Computed values

- InGaZnO₄ in a low-density amorphous state at 5.24 g/cm³, In atom (bonded to 6 O; 3.61 Å from the defect) at interstitial H (charge -1; as a hydroxyl; nearest metals Ga at 2.3 Å, Zn at 2.6 Å, Ga at 2.7 Å, Ga at 3.0 Å and In at 3.6 Å): LAK on r2SCAN geometries (remark: such values missed their lab check, which had only other elements; a learned potential made the glass; metals trap two of the electrons, and in HSE06 such forms are almost never as stable as charge +1) C_Q(¹¹⁵In) -187 MHz